DFT results

We ran r2SCAN+U on Cs9Mn5F24 in I4/mmm and found that its theoretical least direct gap is 1.89 eV. When Pd3BrCl5 in P1 is calculated with HSE06, the theoretical least direct gap is 2.06 eV. When Cs3AuGe4 in Pmmn is calculated with HSE06, the theoretical least direct gap is 1.43 eV. We ran r2SCAN+rVV10 on La(OH)3·H2O in Cm and found that its theoretical least direct gap is 5.70 eV.